Calculated properties

| formula | symmetry | system | method | remark | result |
|---|---|---|---|---|---|
| 3C-SiC | F-43m, No. 216 | substitutional sodium on the carbon site, q = +2, S = 1/2, Na relaxed off-site, no electron-phonon scattering, defect density 1e20 cm⁻³ | HSE06 (partly with r²SCAN force constants) + T-matrix and Boltzmann transport | the same calculation in r2SCAN missed its lab check on dopants that give free carriers; the defect's scattering is probably a little low; leaves out scattering by the defect's spin or reorientation; from a small supercell, whose images affect the defect strongly; rough, as an atom is too loosely held to be harmonic | lattice thermal conductivity κ_L at 300 K including only the force-constant perturbation of the defect 164 W m⁻¹ K⁻¹ |
| bixbyite In₂O₃ | Ia-3, No. 206 | interstitial phosphorus, q = +5, no scattering by free electrons or holes | PBEsol (partly with r²SCAN force constants) + T-matrix and Boltzmann transport | the same calculation in r2SCAN missed its lab check on dopants that give free carriers; the defect's scattering is probably a little low; rough, as it's largely extrapolated to long waves; rough, as an atom is too loosely held to be harmonic | lattice thermal conductivity at 300 K for a defect concentration of 1 × 10²¹ cm⁻³ 1.61 W m⁻¹ K⁻¹ |
| α-Ga₂O₃ | R-3c, No. 167 | substitutional copper on the gallium site, neutral defect with 2 unpaired electrons, directionally averaged | r²SCAN + T-matrix and Boltzmann transport | this method missed its lab check; leaves out scattering by the defect's spin or reorientation | κ_lat(300 K) at a defect concentration of 1×10¹⁷ cm⁻³ 16.3 W m⁻¹ K⁻¹; lattice component of the thermal conductivity at 300 K with 1 × 10¹⁸ defects per cm³ 16.3 W m⁻¹ K⁻¹; phonon thermal conductivity at 300 K and a defect density of 1 × 10¹⁹ cm⁻³ 16.3 W m⁻¹ K⁻¹; lattice thermal conductivity at 300 K for a defect concentration of 1 × 10²⁰ cm⁻³ 16.1 W m⁻¹ K⁻¹; lattice thermal conductivity at 300 K for a defect concentration of 1 × 10²¹ cm⁻³ 14.7 W m⁻¹ K⁻¹ |
| m-HfO₂ | - | interstitial fluorine, q = -1, defect density 1×10²⁰ cm⁻³, without phonon-carrier scattering, orientational average | r²SCAN + T-matrix and Boltzmann transport | this method missed its lab check on dopants that give free carriers; the defect's scattering is probably a little low; the host's anharmonic force constants fit less well than usual | phonon thermal conductivity at 300 K including only the defect's force-constant perturbation and not its mass 10.6 W m⁻¹ K⁻¹ |
| beta-Si₃N₄ | - | substitutional phosphorus on the silicon site, charge state -3, off-site P (interstitial–vacancy-like), free-carrier scattering neglected, defect concentration 1×10²⁰ cm⁻³ | r²SCAN + T-matrix and Boltzmann transport | this method missed its lab check on dopants that give free carriers; the defect's scattering is probably a little low; may not be converged in the phonon mesh; this method makes the pure crystal's conductivity far too high | 300 K lattice thermal conductivity k_⊥c 70.1 W m⁻¹ K⁻¹; lattice thermal conductivity along the c axis at 300 K 112 W m⁻¹ K⁻¹ |
| α-Al₂O₃ | - | substitutional tantalum on the aluminum site, neutral defect with 2 unpaired electrons, concentration 1 × 10²⁰ cm⁻³, directionally averaged | r²SCAN + T-matrix and Boltzmann transport | this method missed its lab check; leaves out scattering by the defect's spin or reorientation; may not be converged in the phonon mesh | lattice thermal conductivity at 300 K with a boundary scattering length of 20 nm 10.4 W m⁻¹ K⁻¹; lattice thermal conductivity at 300 K with a boundary scattering length of 100 nm 14.9 W m⁻¹ K⁻¹; lattice thermal conductivity at 300 K with a boundary scattering length of 1000 nm 20.0 W m⁻¹ K⁻¹ |
| GaN | - | substitutional manganese on the gallium site, charge state +2, 2 unpaired electrons, free-carrier scattering neglected, defect concentration 1 × 10²⁰ cm⁻³, directionally averaged | PBEsol (partly with r²SCAN force constants) + T-matrix and Boltzmann transport | the same calculation in r2SCAN missed its lab check on dopants that give free carriers; the defect's scattering is probably a little low; leaves out scattering by the defect's spin or reorientation; the change in the bonds probably reaches beyond the atoms calculated; from a small supercell, whose images affect the defect strongly | lattice thermal conductivity κ_L at 300 K including only the force-constant perturbation of the defect 149 W m⁻¹ K⁻¹ |
| ZnInGaO₄ | R3m, No. 160 | substitutional platinum on the gallium site, ordered model, q = 0, 1 unpaired electron(s), direction-averaged | r²SCAN + T-matrix and Boltzmann transport | this method missed its lab check; leaves out scattering by the defect's spin or reorientation; the real, disordered material conducts heat much less well | κ_lat(300 K) at a defect concentration of 1×10¹⁷ cm⁻³ 24.0 W m⁻¹ K⁻¹; lattice component of the thermal conductivity at 300 K with 1 × 10¹⁸ defects per cm³ 23.7 W m⁻¹ K⁻¹; phonon thermal conductivity at 300 K and a defect density of 1 × 10¹⁹ cm⁻³ 21.9 W m⁻¹ K⁻¹; lattice thermal conductivity at 300 K for a defect concentration of 1 × 10²⁰ cm⁻³ 15.7 W m⁻¹ K⁻¹; lattice thermal conductivity at 300 K for a defect concentration of 1 × 10²¹ cm⁻³ 7.69 W m⁻¹ K⁻¹ |